First-principles data

According to r²SCAN+rVV10, I-4 InPS4(100) on Pnnm CaCl2(110) has a work of separation of 0.44 J/m², a shortest distance across of 2.49 Å and an interface dipole of 0.02 eV.